Calculated properties

We ran harmonic transition-state theory on RPBE//rev-vdW-DF2 on *(CH3)3CNH2 → *CH3C(CH2)(CH3)NH2 + *H on CH2CHCHCH2*-precovered Ru(0001), 2.0 CH2CHCHCH2* nm⁻² (supercell area of 1.02 nm²) (remark: may be too fast, as any rise to the separated fragments isn't counted; the reactant is unbound in this method, so this means little) and found that its log10 of the forward rate constant in s⁻¹ (200 °C) is 2.0, its log10 of the forward rate constant in s⁻¹ (300 °C) is 3.9 and its log10 of the forward rate constant in s⁻¹ (400 °C) is 5.2.
When the reaction Ir(acac)2* → Ir(acac)* + acac* on Ir(100) (acac: acetylacetonate) is calculated with harmonic transition-state theory on optB88-vdW//rev-vdW-DF2 (remark: the same calculation in rev-vdW-DF2 missed its lab check on barriers; the barrier may be far too high, as the path may not begin at the reactant's lowest pose), the log10 of the forward rate constant in s⁻¹ (200 °C) is 4.7, the log10 of the forward rate constant in s⁻¹ (300 °C) is 6.1, the log10 of the forward rate constant in s⁻¹ (400 °C) is 7.1 and the log10 of the backward rate constant in s⁻¹ (300 °C, per site at unit coverages) is 4.3.
We ran harmonic transition-state theory on rev-vdW-DF2 on the elementary step Rh(MeNC(Me)NMe)(CO)2* → Rh(CH3NC(CH3)NCH2)(CO)2* + H* on an Si-precovered (10.2 nm⁻²) Rh(111) slab (1.57 nm² cell, Me-amd: N,N'-dimethylacetamidinate) (remark: this method missed its lab check on clean surfaces' barriers; the surface itself rearranges; may be too fast, as any rise to the separated fragments isn't counted) and found that its log10 of the forward rate constant in s⁻¹ (200 °C) is -0.6, its log10 of the forward rate constant in s⁻¹ (300 °C) is 1.7 and its log10 of the forward rate constant in s⁻¹ (400 °C) is 3.4.
We ran harmonic transition-state theory on r2SCAN+rVV10//rev-vdW-DF2 on the reaction Ta(cyclo[CCHCHCHCH])(CO)4* → Ta(CO)4* + cyclo[CCHCHCHCH]* on N-terminated ε-TaN(10-11) (remark: the same calculation in rev-vdW-DF2 missed its lab check on barriers; an adsorbate's ring lies on the surface, and has nearly left its metal) and found that its log10 of the forward rate constant in s⁻¹ (200 °C) is 7.4, its log10 of the forward rate constant in s⁻¹ (300 °C) is 8.3 and its log10 of the forward rate constant in s⁻¹ (400 °C) is 8.9.
When the reaction AlH2(acac)* → AlH(acac)* + H* on Al/Ru-terminated RuAl(110) (acac: acetylacetonate) is calculated with harmonic transition-state theory on rev-vdW-DF2 (remark: this method missed its lab check on barriers), the log10 of the forward rate constant in s⁻¹ (200 °C) is 12.1, the log10 of the forward rate constant in s⁻¹ (300 °C) is 12.3, the log10 of the forward rate constant in s⁻¹ (400 °C) is 12.5 and the log10 of the reaction probability per collision from the gas (300 °C) is 0.0.
When splitting of chemisorbed NH2 into adsorbed NH and a hydrogen adatom on Si-terminated Mo5Si3(110) is calculated with harmonic transition-state theory on optB88-vdW//rev-vdW-DF2 (remark: the same calculation in rev-vdW-DF2 missed its lab check on barriers), the log10 of the forward rate constant in s⁻¹ (200 °C) is -0.3, the log10 of the forward rate constant in s⁻¹ (300 °C) is 2.0, the log10 of the forward rate constant in s⁻¹ (400 °C) is 3.7 and the log10 of the backward rate constant in s⁻¹ (300 °C, per site at unit coverages) is -0.6.
We ran harmonic transition-state theory on rev-vdW-DF2 on the reaction SiI3OCH3* → CH3O* + SiI3* on Si-terminated HfSi(210) (axes b < c < a) (remark: this method missed its lab check on barriers; an adsorbate has partly split; the path may rise further; it probably has a faster way to split; only an estimate, as no saddle converged) and found that its log10 of the forward rate constant in s⁻¹ (200 °C) is 10.3, its log10 of the forward rate constant in s⁻¹ (300 °C) is 10.5, its log10 of the forward rate constant in s⁻¹ (400 °C) is 10.7 and its log10 of the backward rate constant in s⁻¹ (300 °C, per site at unit coverages) is 4.6.
We ran harmonic transition-state theory on optB88-vdW//rev-vdW-DF2 on the reaction Zr(cyclo[CCHCHCHCH])(CH3)2(Cp)* → Zr(CH3)2(Cp)* + cyclo[CCHCHCHCH]* on Al-terminated D023-ZrAl3(110) (remark: the same calculation in rev-vdW-DF2 missed its lab check on barriers; no saddle was found on the path) and found that its log10 of the forward rate constant in s⁻¹ (200 °C) is 10.0, its log10 of the forward rate constant in s⁻¹ (300 °C) is 10.6, its log10 of the forward rate constant in s⁻¹ (400 °C) is 11.0 and its log10 of the backward rate constant in s⁻¹ (300 °C, per site at unit coverages) is 10.5.